Computed values

crystal & space group & case & functional & remark & result \\
\hline
gaseous In(OAc)3 & - & name: tris(acetato)indium & r2SCAN-D4//ωB97X-D3(BJ) & not checked against measurements & vertical ionization potential 9.43 eV; adiabatic ionization potential with rearrangement of the cation 9.38 eV; adiabatic electron affinity 0.95 eV; vertical electron detachment energy of the anion 2.85 eV \\
amorphous SiO2 with an areal OH density of 4.1 groups/nm² & - & reaction O-H* + O-Hf(MeCp)2(OMe)* → (O)2Hf(MeCp)2* + MeOH (later ligand exchange; following O-H* + Hf(MeCp)2Me(OMe) → O-Hf(MeCp)2(OMe)* + CH4; the grafted Hf is bonded to one O of the surface), slab model with a 1.45 nm² lateral cell & HSE06-D3(BJ)//r2SCAN+rVV10 & not checked against measurements; one patch of a glass that a learned potential made & reaction energy including product desorption 1.00 eV; reaction energy to the separated products at the best site found 0.58 eV; surface reaction energy excluding product desorption 0.69 eV; energy of desorption of the gaseous product 0.31 eV \\
F⁻ production by DEA to gas-phase MoOF3 with MoOF2 as the neutral fragment & - & - & r2SCAN-D4//ωB97X-D3(BJ) & not checked against measurements & thermodynamic energy threshold E_thr at 0 K 1.56 eV \\
reaction Ti(CH3NCH2)(N(CH3)2)* → Ti(N(CH3)2)* + CH3NCH2* on Si-terminated C49-TiSi2(021) (axes a < c < b) & - & - & harmonic transition-state theory on r2SCAN+rVV10//rev-vdW-DF2 & the same calculation in rev-vdW-DF2 missed its lab check on barriers & log10 of the forward rate coefficient in s⁻¹ at 200 °C 2.9; log10 of the forward rate coefficient in s⁻¹ at 300 °C 4.8; log10 of the forward rate coefficient in s⁻¹ at 400 °C 6.1; log10 of the backward rate constant in site⁻¹ s⁻¹ at 300 °C and unit coverages 4.6 \\
amorphous In-Ga-Zn oxide (In:Ga:Zn = 1:1:2) & - & O atom (bonded to 2 In and 1 Ga; 3.22 Å from the defect) at an O vacancy holding one H (charge -1; as H on metal; the missing O was bonded to 1 In, 1 Ga and 2 Zn; nearest metals Zn at 1.9 Å, Zn at 1.9 Å, In at 2.5 Å, Ga at 2.9 Å and In at 3.4 Å) & r2SCAN & not checked against measurements; a learned potential made the glass; it may ionize in a larger cell; metals trap two of the electrons, and in HSE06 such forms are almost never as stable as charge +1; includes a lasting rearrangement of the glass; without the cell's charged background, about 0.2 eV higher per unit of positive charge; with the core hole its sign may differ & initial-state O 1s core-level binding energy shift relative to the O average in the defect-free film 0.16 eV; initial-state contribution to the O 1s binding energy shift, referenced to the same atom with no defect present 0.05 eV \\
InGaZnO4 & P2/m & Al on Ga's site next to Si on Ga's site, Ga and Zn ordered in rows, charge +1, C1 but nearly Cs symmetry, local vibrational mode: the 5th highest of 6 & r2SCAN & - & mode kinetic energy fraction on O at 1.74 Å from the defect's Al 0.36; KE(defect Al)/KE(mode) 0.17; KE(defect Si)/KE(mode) 0.11; fractional contribution to the mode's kinetic energy from the larger contributor of 2 oxygen atoms 1.66 Å from the defect's silicon 0.11; kinetic energy distribution (KED) fraction for the more weakly contributing of 2 O atoms located 1.66 Å from the defect Si 0.11; mode kinetic energy fraction on O at 1.67 Å from the defect's Si 0.08 \\
gas-phase dissociation InMe3(OMe2)⁺ → InMe3⁺ + Me2O & - & - & ωB97M-V//ωB97X-D3(BJ) & not checked against measurements & fragmentation energy at 0 K 1.14 eV \\
pair of neutral Zn and Au atoms in vacuum & - & stationary Au atom bombarded by Zn at the stated lab energy, classical treatment, repulsive wall only, lowest state found & scalar-relativistic r2SCAN & not checked against measurements & Sn(E = 133 eV) 232 eV Å²; Sn(E = 400 eV) 448 eV Å²; Sn(E = 1332 eV) 841 eV Å²; Sn(E = 3996 eV) 1420 eV Å² \\
gaseous LaI2(OH) & - & name: hydroxodiiodolanthanum & ωB97M-V//ωB97X-D3(BJ) & - & cation relaxation energy (E_rearranged − E_neutral geometry) -1.15 eV; anion relaxation energy (E_relaxed − E_neutral geometry) -0.13 eV \\
RuO4 adsorbed on H-terminated 4H-SiC(0001), with one H on each top Si atom & - & coverage 1.02 × 10¹⁴ cm⁻², molecular state & HSE06-D3//r2SCAN+rVV10 & not checked against measurements; at best metastable, as a reacted form is lower in r2SCAN+rVV10 & E_slab+ads − E_slab − E_ads,free -0.40 eV \\
gas-phase reaction GaCl2(Me-amd) → GaCl2 + Me-amd & - & Me-amd: N,N'-dimethylacetamidinato & ωB97M(2)//PBE0-D3(BJ) & not checked against measurements & bond dissociation energy at 298 K (as an enthalpy) 412.4 kJ/mol \\
H interstitial near the amorphous HfO2/amorphous InGaZnO4 interface & - & within amorphous HfO2, 1.7 Å off interface 1, attached to 1 O in charge state q = +1, to 1 O in charge state q = -1 & HSE06 & one site in one model; shallow levels aren't counted & stable charge q between the valence and conduction band edges of a-InGaZnO4 1 e \\
In-Zn-O in the amorphous phase (In:Zn at. ratio 1:3) & - & Zn atom (bonded to 5 O at 1.99 to 2.16 Å), defect-free, melt-quenched sample 4 & r2SCAN & such values missed their lab check; a learned potential made the glass; the sign means little, as η is near 1 & ⁶⁷Zn C_Q 15.3 MHz; asymmetry parameter of the nuclear quadrupole interaction 0.98 \\
substitutional Au on the Ta site in amorphous Ta50Si20N30 & - & site average & RPBE on r2SCAN geometries & not checked against measurements; a learned potential made the glass; only 1 site gave a value; sites were chosen for an easy hop of the host's atom & ΔE‡ for the hop into a neighboring Ta vacancy 0.93 eV; activation energy of the vacancy hop relative to that of Ta itself (difference in barriers minus vacancy binding) -1.38 eV \\
adsorbed cyclo-CCHCHCHCHCH on the (111) surface of rhodium & - & - & RPBE//rev-vdW-DF2 & the same calculation in rev-vdW-DF2 missed its lab check & formation energy w.r.t. CH4(g) + H2(g) 7.46 eV \\
AlHF* dissociation to AlF* + H* on the (110) face of the γ phase of TiAl, Al-terminated & - & - & RPBE//rev-vdW-DF2 & this method puts whole depositions too far uphill & energy of reaction with all species adsorbed separately -0.37 eV \\